r2SCAN gives KYSTe (No. 160) a softest optical mode frequency at q = 0 (negative if unstable) of 98.85 cm^-1, an average electronic part of the relative permittivity of 5.365, a n_∞ (orientational average) of 2.316 and an extraordinary minus ordinary refractive index of -0.379.